r2SCAN+rVV10 run on Cs3TbF6 (space group Fm-3m) finished: density = 4.63 g/cm³, energy above competing phases = 52 meV/atom